Computed values

Formula & Space group & System & Theory & Remark & Total spin-up minus spin-down population of the Mo atoms [electrons] & Total spin-up minus spin-down population of the O atoms [electrons] & Total spin-up minus spin-down population of the Sr atoms [electrons] & Total spin-up minus spin-down population of the Ti atoms [electrons] \\
\hline
tetragonal SrTiO3 & I4/mcm & Mo on Ti's site, charge +1, spin 1/2, about C1 symmetry & r2SCAN on HSE06 geometries & some of the distortion may be the host's own & 0.61 & 0.17 & 0.01 & 0.21 \\